Compound  Symmetry  Method  Remark  Result
AgCu2Zn3  P4/mmm, No. 123  SevenNet-l3i5 (machine-learned potential)  doubtful: it relaxed to a cell whose proportions differ from the given one's by over 8%  VRH shear modulus G 18.13 GPa; polycrystalline Young's modulus (Hill) 51.56 GPa; single-crystal elastic constant C11 142.3 GPa; single-crystal elastic constant C12 97.27 GPa; single-crystal elastic constant C13 101.2 GPa; single-crystal elastic constant C33 114.3 GPa
ScWCr4  F-43m, No. 216  MACE-MPA-0 (machine-learned potential)  -  VRH shear modulus G 51.84 GPa; polycrystalline Young's modulus (Hill) 140.8 GPa; single-crystal elastic constant C11 214.6 GPa; single-crystal elastic constant C12 139.7 GPa; single-crystal elastic constant C44 64.46 GPa; Hill-averaged Poisson ratio 0.357
NbPt3Al2  P4/mmm, No. 123  MACE-MPA-0 (machine-learned potential)  -  VRH shear modulus G 72.67 GPa; polycrystalline Young's modulus (Hill) 195.2 GPa; single-crystal elastic constant C11 279.3 GPa; single-crystal elastic constant C12 158.6 GPa; single-crystal elastic constant C13 178.3 GPa; single-crystal elastic constant C33 272.6 GPa
Al3Ga2P5  Imm2, No. 44  r2SCAN meta-GGA  -  VRH shear modulus G 54.41 GPa; polycrystalline Young's modulus (Hill) 135.8 GPa; Hill-averaged Poisson ratio 0.248; empirical-model Hv 8.216 GPa; longitudinal wave speed cL in a polycrystal 7.290 km s⁻¹; polycrystalline shear wave velocity 4.220 km s⁻¹
NiPt2AgCu4  Pmm2, No. 25  EAM (force field)  -  VRH shear modulus G 40.03 GPa; polycrystalline Young's modulus (Hill) 109.7 GPa; maximum zone-centre phonon frequency ω_max of the modelled cell 267.7 cm-1; energy of mixing ΔE_mix (reference states: Ni3AgCu4 and Pt3AgCu4, both in space group Pmm2) 3.829 meV/atom; Hill-averaged Poisson ratio 0.371; longitudinal wave speed cL in a polycrystal 3.833 km s⁻¹
BaCoO3  Cmcm  CHGNet 0.3.0 (machine-learned potential)  -  VRH shear modulus G 17.21 GPa; polycrystalline Young's modulus (Hill) 45.17 GPa; Hill-averaged Poisson ratio 0.312; longitudinal wave speed cL in a polycrystal 3.482 km s⁻¹; polycrystalline shear wave velocity 1.819 km s⁻¹; Debye temperature (elastic) 242.5 K
Nb6PtAl  Pm-3  PET-OMat-S (machine-learned potential)  -  VRH shear modulus G 60.59 GPa; polycrystalline Young's modulus (Hill) 161.5 GPa; single-crystal elastic constant C11 273.6 GPa; single-crystal elastic constant C12 104.9 GPa; single-crystal elastic constant C44 48.43 GPa; maximum zone-centre phonon frequency ω_max of the modelled cell 281.1 cm-1
Ta2WMoP4  P-6m2, No. 187  SevenNet-0 (machine-learned potential)  -  VRH shear modulus G 60.87 GPa; polycrystalline Young's modulus (Hill) 166.1 GPa; single-crystal elastic constant C11 233.2 GPa; single-crystal elastic constant C12 146.2 GPa; single-crystal elastic constant C13 209.8 GPa; single-crystal elastic constant C33 391.4 GPa
PdNiSn  P-62m, No. 189  MACE-MPA-0 (machine-learned potential)  -  VRH shear modulus G 37.40 GPa; polycrystalline Young's modulus (Hill) 103.0 GPa; single-crystal elastic constant C11 201.4 GPa; single-crystal elastic constant C12 125.7 GPa; single-crystal elastic constant C13 124.3 GPa; single-crystal elastic constant C33 141.0 GPa
Pb5Se4Te  Immm, No. 71  PET-OMat-S (machine-learned potential)  -  VRH shear modulus G 20.86 GPa; polycrystalline Young's modulus (Hill) 53.81 GPa; Hill-averaged Poisson ratio 0.290; longitudinal wave speed cL in a polycrystal 2.987 km s⁻¹; polycrystalline shear wave velocity 1.625 km s⁻¹; Debye temperature (elastic) 171.6 K
Ti2IrSi2  C2/m, No. 12  PET-OMAD-S (machine-learned potential)  -  VRH shear modulus G 86.31 GPa; polycrystalline Young's modulus (Hill) 221.0 GPa; Hill-averaged Poisson ratio 0.280; longitudinal wave speed cL in a polycrystal 6.036 km s⁻¹; polycrystalline shear wave velocity 3.335 km s⁻¹; Debye temperature (elastic) 451.4 K
PtPdTe2Se2  P21/c, No. 14  PET-MAD-S 1.6 (machine-learned potential)  -  VRH shear modulus G 26.73 GPa; polycrystalline Young's modulus (Hill) 72.97 GPa; Hill-averaged Poisson ratio 0.365; longitudinal wave speed cL in a polycrystal 3.767 km s⁻¹; polycrystalline shear wave velocity 1.737 km s⁻¹; Debye temperature (elastic) 206.9 K
Zr3PtCu2Al3  P-62m, No. 189  EAM (force field)  doubtful: it relaxed to a cell whose proportions differ from the given one's by over 8%  VRH shear modulus G 20.88 GPa; polycrystalline Young's modulus (Hill) 58.98 GPa; single-crystal elastic constant C11 142.6 GPa; single-crystal elastic constant C12 108.9 GPa; single-crystal elastic constant C13 100.4 GPa; single-crystal elastic constant C33 117.1 GPa
Co3AgCu2  Pm  EAM (force field)  -  VRH shear modulus G 41.72 GPa; polycrystalline Young's modulus (Hill) 113.1 GPa; Hill-averaged Poisson ratio 0.356; longitudinal wave speed cL in a polycrystal 4.537 km s⁻¹; polycrystalline shear wave velocity 2.145 km s⁻¹; Debye temperature (elastic) 309.1 K
RhPt8Al2  C2/m, No. 12  PET-OMat-S (machine-learned potential)  -  VRH shear modulus G 66.65 GPa; polycrystalline Young's modulus (Hill) 181.5 GPa; Hill-averaged Poisson ratio 0.361; longitudinal wave speed cL in a polycrystal 4.235 km s⁻¹; polycrystalline shear wave velocity 1.972 km s⁻¹; Debye temperature (elastic) 267.3 K
Hg2Zn5Cd3S2Te8  P1, No. 1  Stillinger-Weber (force field)  -  VRH shear modulus G 22.60 GPa; polycrystalline Young's modulus (Hill) 59.85 GPa; maximum zone-centre phonon frequency ω_max of the modelled cell 409.4 cm-1; energy of mixing ΔE_mix (reference states: HgZn4STe4 and HgCd4STe4, both in space group I-4) 5.489 meV/atom; Hill-averaged Poisson ratio 0.324; longitudinal wave speed cL in a polycrystal 3.755 km s⁻¹
Ba2MgAu  P4/mmm, No. 123  PET-OMat-S (machine-learned potential)  -  VRH shear modulus G 11.25 GPa; polycrystalline Young's modulus (Hill) 28.82 GPa; single-crystal elastic constant C11 36.65 GPa; single-crystal elastic constant C12 16.29 GPa; single-crystal elastic constant C13 15.85 GPa; single-crystal elastic constant C33 29.01 GPa
Hf6Zr2C4N  C2/m, No. 12  PET-MAD-S 1.6 (machine-learned potential)  -  VRH shear modulus G 109.8 GPa; polycrystalline Young's modulus (Hill) 262.3 GPa; maximum zone-centre phonon frequency ω_max of the modelled cell 628.3 cm-1; energy of mixing ΔE_mix (reference states: Hf8C4N and Zr8C4N, both in space group R-3m) -0.729 meV/atom; Hill-averaged Poisson ratio 0.194; longitudinal wave speed cL in a polycrystal 5.120 km s⁻¹
Co3NiCu10  C2, No. 5  MACE-MPA-0 (machine-learned potential)  -  VRH shear modulus G 59.95 GPa; polycrystalline Young's modulus (Hill) 158.2 GPa; maximum zone-centre phonon frequency ω_max of the modelled cell 247.1 cm-1; energy of mixing ΔE_mix (reference states: Co2Cu5 and Ni2Cu5, both in space group Immm) 5.453 meV/atom; Hill-averaged Poisson ratio 0.320; longitudinal wave speed cL in a polycrystal 5.053 km s⁻¹
In2AlGaSe3Te  Pm  MACE-MPA-0+D3(BJ) (machine-learned potential)  -  VRH shear modulus G 13.13 GPa; polycrystalline Young's modulus (Hill) 32.71 GPa; maximum zone-centre phonon frequency ω_max of the modelled cell 321.5 cm-1; energy of mixing ΔE_mix (reference states: In2Ga2Se3Te and In2Al2Se3Te, both in space group Pm) -0.987 meV/atom; Hill-averaged Poisson ratio 0.245
Hg2Zn3Se4Te  Imm2, No. 44  MACE-MPA-0 (machine-learned potential)  -  VRH shear modulus G 17.79 GPa; polycrystalline Young's modulus (Hill) 47.35 GPa; Hill-averaged Poisson ratio 0.331; longitudinal wave speed cL in a polycrystal 3.350 km s⁻¹; polycrystalline shear wave velocity 1.685 km s⁻¹; Debye temperature (elastic) 186.2 K
Rb4Cu3AuO8  Cm  MACE-MPA-0 (machine-learned potential)  -  VRH shear modulus G 14.89 GPa; polycrystalline Young's modulus (Hill) 39.13 GPa; maximum zone-centre phonon frequency ω_max of the modelled cell 631.9 cm-1; energy of mixing ΔE_mix (reference states: RbCuO2 and RbAuO2, both in space group Cmcm) 2.500 meV/atom; Hill-averaged Poisson ratio 0.314; longitudinal wave speed cL in a polycrystal 3.592 km s⁻¹
KRbLiHgF6  F-43m, No. 216  SevenNet-0 (machine-learned potential)  -  VRH shear modulus G 13.76 GPa; polycrystalline Young's modulus (Hill) 36.53 GPa; maximum zone-centre phonon frequency ω_max of the modelled cell 376.9 cm-1; Hill-averaged Poisson ratio 0.327; longitudinal wave speed cL in a polycrystal 3.379 km s⁻¹; polycrystalline shear wave velocity 1.712 km s⁻¹
Lu4SeS3  Pm-3m, No. 221  PET-MAD-S 1.6 (machine-learned potential)  -  VRH shear modulus G 49.64 GPa; polycrystalline Young's modulus (Hill) 128.3 GPa; maximum zone-centre phonon frequency ω_max of the modelled cell 268.2 cm-1; energy of mixing ΔE_mix (reference states: LuS and LuSe, both in space group Fm-3m) 23.25 meV/atom; Hill-averaged Poisson ratio 0.293; longitudinal wave speed cL in a polycrystal 4.325 km s⁻¹